Calculated properties

| Crystal | Space group | Theory | Result | observed |
|---|---|---|---|---|
| CaCd2Zn | Cmcm | r2SCAN meta-GGA | density 6.11 g/cm³; energy above competing phases 13 meV/atom; cohesive energy 1.72 eV/atom; states at Fermi level 0.41 per eV per atom | - |
| La5AlSi2O13 | Pm | r2SCAN meta-GGA | density 5.49 g/cm³; energy above competing phases 5 meV/atom; cohesive energy 6.91 eV/atom | - |
| MgCrVO4 | #74 | r2SCAN+U | density 4.31 g/cm³; energy above competing phases 5 meV/atom | - |
| Sr4Hf3SnO12 | #2 | r2SCAN meta-GGA | density 7.33 g/cm³; energy above competing phases 0 meV/atom; cohesive energy 6.55 eV/atom | - |
| Zr3BS3 | P21/m | r2SCAN meta-GGA | density 4.74 g/cm³; energy above competing phases 100 meV/atom; cohesive energy 6.18 eV/atom; states at Fermi level 0.26 per eV per atom | - |
| LiLaW2O8 | #2 | r2SCAN meta-GGA | density 6.65 g/cm³; energy above competing phases -10 meV/atom; cohesive energy 6.41 eV/atom | - |
| NbMnCo4 | #216 | r2SCAN meta-GGA | density 8.57 g/cm³; energy above competing phases 21 meV/atom; cohesive energy 4.89 eV/atom; states at Fermi level 0.86 per eV per atom | - |
| InSiSe3 | P-31m | r2SCAN meta-GGA | density 4.81 g/cm³; energy above competing phases -31 meV/atom; cohesive energy 3.55 eV/atom | - |
| Sr2CuVO3S | #129 | r2SCAN meta-GGA | density 5.21 g/cm³; energy above competing phases 151 meV/atom; cohesive energy 5.32 eV/atom; states at Fermi level 0.30 per eV per atom | - |
| Sc5ZrCu4 | P4/mmm | r2SCAN meta-GGA | density 5.17 g/cm³; energy above competing phases 20 meV/atom; cohesive energy 4.35 eV/atom; states at Fermi level 0.74 per eV per atom | - |
| IrGe | #62 | r2SCAN meta-GGA | density 14.05 g/cm³; energy above competing phases -17 meV/atom; cohesive energy 5.82 eV/atom; states at Fermi level 0.52 per eV per atom | - |
| Sc3Ge | #86 | r2SCAN meta-GGA | density 3.93 g/cm³; energy above competing phases 41 meV/atom; cohesive energy 4.56 eV/atom; states at Fermi level 0.93 per eV per atom | - |
| SrMn2As2 | #139 | r2SCAN meta-GGA | density 5.28 g/cm³; energy above competing phases 5 meV/atom; cohesive energy 3.72 eV/atom | - |
| chalcopyrite CuGaSe2 | #122 | r2SCAN meta-GGA | density 5.53 g/cm³; energy above competing phases -42 meV/atom; cohesive energy 3.52 eV/atom | density 5.56 g/cm³ (chalcopyrite), cohesive energy 3.456 eV per atom (heat of atomization) |
| HfW17Se36 | #187 | HSE06+D3 | density 9.92 g/cm³; energy above competing phases 37 meV/atom | - |
| Al2Te3 | #59 | optB86b-vdW | density 4.43 g/cm³; energy above competing phases 15 meV/atom | Al2Te3 (phase not stated): density 4.5 g/cm³ (300 K) |